r2SCAN meta-GGA run on YbSi2 (I41/amd, tetragonal) finished: theoretical energy band gap = 0.00 eV
r2SCAN+U run on Sr2NiZrO6 (Fm-3m) finished: formation enthalpy = -2.72 eV atom⁻¹
r2SCAN+rVV10 run on Cs2PbI4 (C2/m, monoclinic) finished: NN Pb–I separation = 3.22 Å, NN Cs–I separation = 3.84 Å
HSE06 hybrid DFT run on C4H5O2N3 (P21, monoclinic) finished: theoretical direct band gap = 4.74 eV, theoretical electronic band gap Eg with SOC included = 4.74 eV